{"formula": "zero-bias junction of FE Hf₀.₅Zr₀.₅O₂(001) (Pca2_1) with Ti-terminated TiN(111) on both sides", "case": "8 cation planes (ordered alloy), rock-salt TiN under strain to fit the film, abrupt single-domain interfaces, polarization taken relative to cubic fluorite, Ru for the metal of the electrode's first plane at the top interface, polarized toward the top interface", "xc": "PBEsol on r2SCAN+rVV10 geometries", "remark": "not checked against measurements; the reference film became distorted at an interface", "modification-induced shift of the top electron barrier height relative to the unmodified interface [eV]": 2.08}
{"formula": "the reaction CH3OH* → CH2OH* + H* on Rh(111) precovered with 1.9 (MeCp) per nm²", "case": "1.57 nm² cell", "xc": "RPBE//rev-vdW-DF2", "remark": "not checked against measurements", "reaction energy relative to isolated adsorbed species, without coadsorbate interactions [eV]": 0.32}
{"formula": "thermal AB-cycle ALD of Mo₅Si₃ (A = MoOCl₄, B = SiH₃N(CH₃)₂) on Si-terminated Mo₅Si₃(110)", "case": "doses: 10 Pa for 2 s then 100 Pa for 10 s, with 5 s purges", "xc": "a mean-field microkinetic model on r2SCAN+rVV10//rev-vdW-DF2 (worse than guessing on published processes)", "remark": "this model missed its lab check; saturation is unsure, as dense layers rebuild the surface; no growth of Mo5Si3, with solid C favoured; that may be false, as this functional puts deposition too far uphill", "net GPC (Mo, 200 °C) [atoms/nm²]": 0.00, "net GPC (Si, 200 °C) [atoms/nm²]": 0.00, "net GPC (Mo, 300 °C) [atoms/nm²]": 0.00, "net GPC (Si, 300 °C) [atoms/nm²]": 0.00}
{"formula": "the reaction SiH3Cl* → SiH2Cl* + H* on Si-terminated tetragonal MoSi2(112) precovered with 16.9 F per nm²", "case": "1.24 nm² cell", "xc": "harmonic transition-state theory on rev-vdW-DF2", "remark": "this method missed its lab check on clean surfaces' barriers; the surface itself rearranges; the layer rearranges into a higher form than its reference, and a lower one may exist; the layer has a lower arrangement that the search missed; may include a further rebuilding of the surface", "log10 of the reverse rate coefficient in s⁻¹ per surface site at 300 °C, for unit coverages of the reacting species": 5.8}